According to r2SCAN+rVV10, a surface Ni atom (bonded to 6 Al and 4 Ni, and to C of the adsorbate; level with the adsorbate-free surface's top heavy atom) beside reacted Mo(CO)6 (split into C5MoO5 (on Al and Ni) and CO (on Ni)) on bare, unpassivated (110) NiAl (adsorbate coverage of 1.08 per nm²) (remark: other products may be lower) has a shortest Ni-Al bond distance of 2.50 angstrom, a longest Ni-Al bond distance of 2.55 angstrom, a shortest Ni–Ni bond of 2.86 angstrom, a length of the longest nickel–nickel bond of 2.92 angstrom and a distance from surface Ni to the bonded C atom of the adsorbate of 1.75 angstrom.